Crystal  System  Functional  Remark  Adsorption-induced deformation energy of the surface [eV]  Adsorbate deformation energy [eV]  Adsorbate-surface interaction energy E_int at the adsorbed geometry [eV]  E_c^nl contribution to E_ads [eV]
Ti(NMe2)4 adsorbed on bare GaN(10-10)  molecularly adsorbed at 1.01 per nm²  r²SCAN+rVV10  partly dissociated, with a bond stretched by over 18%  0.90  3.45  -8.42  -1.09